Computed values

| Crystal | Symmetry | Case | Functional | Remark | Result |
|---|---|---|---|---|---|
| cubic Ir | #225 | compressive loading in the [100] direction, uniaxial stress state | r²SCAN | not checked against measurements; approximate; only a few wavevectors were tested | soft-phonon-limited theoretical strength (true stress) 46.1 GPa; compressive strain (L0 − L)/L0 at the first loss of stability 9.3 % |
| cubic NiAl | #221 | relaxed (110)[001] shear, constant hydrostatic P = 8 GPa, stress and strain measured from the pressurized state | r²SCAN | not checked against measurements; approximate; only a few wavevectors were tested | ideal strength (true stress, limited by elastic instability) 20.6 GPa; engineering shear strain at the onset of instability 19.1 % |
| hexagonal GaN | #186 | wurtzite phase, under uniaxial compressive stress in the [2-1-10] direction | r²SCAN | not checked against measurements; approximate; only a few wavevectors were tested | ideal strength (true stress, limited by elastic instability) 65.8 GPa; compressive strain (L0 − L)/L0 at the first loss of stability 15.4 % |
| tetragonal MoSi2 | #139 | C11b-type, [100] compression, transverse and shear stresses relaxed | r²SCAN | not checked against measurements; approximate; only a few wavevectors were tested | soft-phonon-limited theoretical strength (true stress) 45.8 GPa; compressive strain (L0 − L)/L0 at the first loss of stability 10.8 % |
| CoSi2 | Fm-3m | fluorite-type structure, under a constant hydrostatic pressure of 4 GPa, in tension along [100], other stresses relaxed, stress and strain counted from the hydrostatic state | r²SCAN | not checked against measurements; run without spin, though a magnetic state lies lower at the highest stress; approximate; only a few wavevectors were tested | soft-phonon-limited theoretical strength (true stress) 14.5 GPa; relative elongation ΔL/L0 at the first loss of stability 13.0 % |
| cubic RuAl | #221 | compressive loading in the [110] direction, uniaxial stress state | r²SCAN | not checked against measurements; run without spin, though a magnetic state lies lower at the highest stress; approximate; only a few wavevectors were tested | soft-phonon-limited theoretical strength (true stress) 32.8 GPa; compressive strain (L0 − L)/L0 at the first loss of stability 10.1 % |
| rhombohedral Al2O3 | #167 | corundum phase, strained along the (0001) normal, zero transverse strain | r²SCAN | not checked against measurements; approximate; only a few wavevectors were tested | ideal strength (true stress, limited by elastic instability) 53.4 GPa; relative elongation ΔL/L0 at the first loss of stability 13.2 % |
| tetragonal TaAl3 | #139 | D022 structure, in tension along [001], other stresses relaxed | r²SCAN | not checked against measurements; approximate; only a few wavevectors were tested | soft-phonon-limited theoretical strength (true stress) 29.4 GPa; relative elongation ΔL/L0 at the first loss of stability 15.4 % |
| cubic TiN | #225 | under (110)[1-10] shear, all other stress components relaxed | r²SCAN | not checked against measurements; approximate; only a few wavevectors were tested | soft-phonon-limited theoretical strength (true stress) 25.6 GPa; engineering shear strain at the onset of instability 12.4 % |
| cubic ZrN | #225 | [100] tensile deformation with full transverse and shear relaxation | r²SCAN | not checked against measurements; approximate; only a few wavevectors were tested | soft-phonon-limited theoretical strength (true stress) 28.3 GPa; relative elongation ΔL/L0 at the first loss of stability 9.5 % |
| MgO | Fm-3m | in shear on (111) along [1-10], other stresses relaxed | r²SCAN | not checked against measurements; approximate; only a few wavevectors were tested | soft-phonon-limited theoretical strength (true stress) 16.1 GPa; engineering shear strain at the onset of instability 16.0 % |
| CaF2 | Fm-3m | fluorite-type structure, in shear on (001) along [100], other stresses relaxed | r²SCAN | not checked against measurements; approximate; only a few wavevectors were tested | soft-phonon-limited theoretical strength (true stress) 7.27 GPa; engineering shear strain at the onset of instability 21.0 % |
| cubic C | #227 | [110] tensile deformation with full transverse and shear relaxation | r²SCAN | not checked against measurements; approximate; only a few wavevectors were tested | ideal strength (true stress, limited by elastic instability) 117.4 GPa; relative elongation ΔL/L0 at the first loss of stability 19.6 % |
| ZrB2 | P6/mmm | AlB2-type structure, in shear on (11-20) along [0001], other stresses relaxed | r²SCAN | not checked against measurements; approximate; only a few wavevectors were tested | soft-phonon-limited theoretical strength (true stress) 46.6 GPa; engineering shear strain at the onset of instability 23.9 % |
| cubic Al | #225 | relaxed [100] tensile loading at a fixed hydrostatic pressure of −2 GPa, stress and strain measured from equilibrium at that pressure | r²SCAN | not checked against measurements; approximate; only a few wavevectors were tested | soft-phonon-limited theoretical strength (true stress) 11.0 GPa; relative elongation ΔL/L0 at the first loss of stability 17.8 % |
| hexagonal Ru | #194 | relaxed [0001] tensile loading at a fixed hydrostatic pressure of 8 GPa, with the pressurized crystal as the stress and strain reference | r²SCAN | not checked against measurements; approximate; only a few wavevectors were tested | soft-phonon-limited theoretical strength (true stress) 40.9 GPa; relative elongation ΔL/L0 at the first loss of stability 7.9 % |
| Rh | Fm-3m | in biaxial tension in (111), equal strains in the plane, free along its normal | r²SCAN | not checked against measurements; run without spin, though a magnetic state lies lower at the highest stress; approximate; only a few wavevectors were tested | soft-phonon-limited theoretical strength (true stress) 29.6 GPa; biaxial engineering strain at first instability 8.4 % |
| Ga2O3 | C2/m | β-gallia-type structure, axes b < c < a, β = 104°, in compression along [010], other stresses relaxed | r²SCAN | not checked against measurements; approximate; only a few wavevectors were tested | ideal strength (true stress, limited by elastic instability) 42.0 GPa; compressive strain (L0 − L)/L0 at the first loss of stability 11.0 % |
| cubic Ta | #229 | relaxed [111] tensile loading at a fixed hydrostatic pressure of 4 GPa, with the pressurized crystal as the stress and strain reference | r²SCAN | not checked against measurements; approximate; only a few wavevectors were tested | soft-phonon-limited theoretical strength (true stress) 23.5 GPa; relative elongation ΔL/L0 at the first loss of stability 20.1 % |
| hexagonal TaN | #187 | WC-type structure, in hydrostatic tension | r²SCAN | not checked against measurements; approximate; only a few wavevectors were tested | soft-phonon-limited theoretical strength (true stress) 55.4 GPa; average nominal linear strain at the onset of instability 10.2 % |
| cubic Au | #225 | [111] tensile deformation with full transverse and shear relaxation | r²SCAN | not checked against measurements; approximate; only a few wavevectors were tested | ideal strength (true stress, limited by elastic instability) 3.51 GPa; relative elongation ΔL/L0 at the first loss of stability 5.0 % |
| cubic Si | #227 | under (001)[100] shear, all other stress components relaxed | r²SCAN | not checked against measurements; approximate; only a few wavevectors were tested | ideal strength (true stress, limited by elastic instability) 14.8 GPa; engineering shear strain at the onset of instability 24.3 % |
| tetragonal WSi2 | #139 | C11b structure, (011)[100] shear, all other stress components relaxed | r²SCAN | not checked against measurements; approximate; only a few wavevectors were tested | soft-phonon-limited theoretical strength (true stress) 27.8 GPa; engineering shear strain at the onset of instability 16.5 % |
| cubic Mo | #229 | compressive loading in the [111] direction, uniaxial stress state | r²SCAN | not checked against measurements; approximate; only a few wavevectors were tested | soft-phonon-limited theoretical strength (true stress) 48.4 GPa; compressive strain (L0 − L)/L0 at the first loss of stability 10.6 % |
| cubic Ge | #227 | relaxed [100] tensile loading at a fixed hydrostatic pressure of 8 GPa, with the pressurized crystal as the stress and strain reference | r²SCAN | not checked against measurements; approximate; only a few wavevectors were tested | ideal strength (true stress, limited by elastic instability) 22.1 GPa; relative elongation ΔL/L0 at the first loss of stability 21.9 % |
| monoclinic HfO2 | #14 | baddeleyite, a < b < c, β = 100°, uniaxial strain perpendicular to (100), transverse lattice vectors fixed | r²SCAN | not checked against measurements; approximate; only a few wavevectors were tested | ideal strength (true stress, limited by elastic instability) 32.2 GPa; relative elongation ΔL/L0 at the first loss of stability 10.3 % |
| Si3N4 | P63/m | β-Si3N4-type structure, in compression along [0001], other stresses relaxed | r²SCAN | not checked against measurements; approximate; only a few wavevectors were tested | ideal strength (true stress, limited by elastic instability) 83.1 GPa; compressive strain (L0 − L)/L0 at the first loss of stability 11.5 % |
| cubic InP | #216 | relaxed [100] tensile loading at a fixed hydrostatic pressure of 4 GPa, with the pressurized crystal as the stress and strain reference | r²SCAN | not checked against measurements; approximate; only a few wavevectors were tested | ideal strength (true stress, limited by elastic instability) 20.2 GPa; relative elongation ΔL/L0 at the first loss of stability 25.0 % |